Simulation summary

[BEEF-vdW] TaNi2Al3 (space group P4/mmm): density of states within about 0.4 eV of the Fermi level = 0.418 states/eV per atom
[DFT (PBEsol)] Fe₁₁BrO₁₆ (space group Pmm2, no. 25) (remark: doubtful: the cell isn't fully relaxed): density of states within about 0.4 eV of the Fermi level = 0.793 states/eV per atom, spin polarisation near the Fermi level = -72.81 %, largest spin moment on one atom = 3.631 μB
[DFT (PBEsol)] Mo₅RuPtAl (space group Pmm2, no. 25), palladium dopant on a platinum site, 1 of 4 replaced: density of states within about 0.4 eV of the Fermi level = 0.619 states/eV per atom
[optB88-vdW] AuIn₂ (space group P31m, no. 157): density of states within about 0.4 eV of the Fermi level = 0.410 states/eV per atom
[DFT (r2SCAN)] Y₃Pd₁₂Ag (space group P4/mmm, no. 123), neutral vacancy on the palladium sublattice (site 1 of 5), calculated in a cell of 32 atoms: density of states within about 0.4 eV of the Fermi level = 0.607 states/eV per atom
[DFT (r2SCAN)] Ru2NiCu (space group P4/mmm), Mn substituting for Cu, 1 in 9: density of states within about 0.4 eV of the Fermi level = 1.147 states/eV per atom, spin polarisation near the Fermi level = 4.69 %, largest spin moment on one atom = 3.488 μB
[DFT (PBEsol)] IrCo₇ (space group Fm3̄m, no. 225): density of states within about 0.4 eV of the Fermi level = 1.315 states/eV per atom, spin polarisation near the Fermi level = -37.29 %, largest spin moment on one atom = 1.890 μB
[DFT (r2SCAN)] TiCoGe (space group P31m, no. 157), silicon dopant on a germanium site (next to 6 Co and 3 Ti), 1 of 9 replaced (remark: doubtful): density of states within about 0.4 eV of the Fermi level = 0.511 states/eV per atom, spin polarisation near the Fermi level = -0.14 %, net spin moment of the cell = 3.394 μB, largest spin moment on one atom = 1.199 μB
[vdW-DF-C09] Y2AgNi3Ge4 (space group C222), Zn substituting for Ge (site 2 of 3), 1 in 12: density of states within about 0.4 eV of the Fermi level = 0.496 states/eV per atom
[DFT-LDA] Cu₃AsS₄ (space group I4̄2m, no. 121), nickel dopant on an arsenic site, 1 of 5 replaced: density of states within about 0.4 eV of the Fermi level = 0.369 states/eV per atom
[DFT (PBEsol)] CaPt₃B (space group P6̄m2, no. 187), nitrogen dopant on a boron site, 1 of 6 replaced: density of states within about 0.4 eV of the Fermi level = 0.300 states/eV per atom
[DFT (r2SCAN)] L12 TaRh₃: density of states within about 0.4 eV of the Fermi level = 0.577 states/eV per atom